Computed values

amorphous SiO2 with 4.1 OH per nm², reaction O-H* + Si(OH)(OtBu)3 → O-Si(OH)(OtBu)2* + tBuOH (Si(OH)(OtBu)3 = tris(tert-butoxy)(hydroxy)silane), 1.45 nm² cell, gas at 10 Pa by transition-state theory on HSE06-D3(BJ)//r2SCAN+rVV10 (remark: r2SCAN+rVV10 missed its lab check on sticking probabilities; one patch of a glass that a learned potential made; the slab has a lower form; with estimated vibrations) => log k (base 10, k in s⁻¹) for the surface reaction from the adsorbed state at 250 °C -3.0
amorphous Si3N4 with surface densities of 4.3 NH2 and 4.3 NH per nm², reaction Ru(tmm)(CO)3 → Ru(tmm)(CO)2* + CO (Ru(tmm)(CO)3 = tricarbonyl(trimethylenemethane)ruthenium) at a full inhibitor layer of methanesulfonic acid (bound by MeSO3H + NH2* → CH3SO3* + NH3; 3.4 per nm²), less one molecule per cell,, 1.16 nm² cell, gas at 10 Pa by transition-state theory on ωB97M-V//r2SCAN+rVV10 (remark: not checked against measurements; an unconfirmed saddle; its edge-sharing tetrahedra may be unusually reactive; one patch of a glass that a learned potential made; the slab has a lower form; with estimated vibrations) => log k (base 10, k in s⁻¹) for the surface reaction from the adsorbed state at 250 °C -3.3